Simulation summary

CuS2F (#20) was studied in DFT (r2SCAN) (remark: doubtful: it includes the strain energy of another functional's geometry), where its ΔEf equals -0.72 eV/atom.
SrAg3 (#194) was studied in DFT (r2SCAN), where its E − E(R-3m) equals -18.31 meV atom⁻¹.